DFT results

CoCuIn (space group I4mm) by HSE06 → ΔH_f 0.40 eV per atom
NiGeO₃ (space group R3̄), R3̄ configuration, 62% heteroatomic pairs by PBEsol (remark: not the ground state) → ΔH_f -1.18 eV per atom
Mg₆CdAl (space group P4/mmm) by r2SCAN → ΔH_f -0.03 eV per atom
Zr2TiTe6 (space group C2/m) by TM (remark: doubtful: it includes the strain energy of another functional's geometry) → ΔH_f -0.87 eV per atom
Zr3Sb (space group I-4) by PET-OMat-S (machine-learned potential) → ΔH_f -0.49 eV per atom
HfAg (space group P4/nmm) by vdW-DF2 → ΔH_f -0.08 eV per atom
Cu₄AlGa (space group Pmmm) by HSE06 → ΔH_f -0.17 eV per atom
CaPd₅AlGa (space group Cmmm) by OFR2 (remark: doubtful: it includes the strain energy of another functional's geometry) → ΔH_f -0.70 eV per atom
Co₂Ag (space group I4/mmm) by PET-OMat-S (machine-learned potential) → ΔH_f 0.27 eV per atom
YRuPd (space group Imma) by PBEsol → ΔH_f -0.50 eV per atom
Pt2AlSi (space group P21/m) by LDA (remark: doubtful: it includes the strain energy of another functional's geometry) → ΔH_f -0.84 eV per atom
RbAsCl₄ (space group C2) by PBEsol → ΔH_f -1.18 eV per atom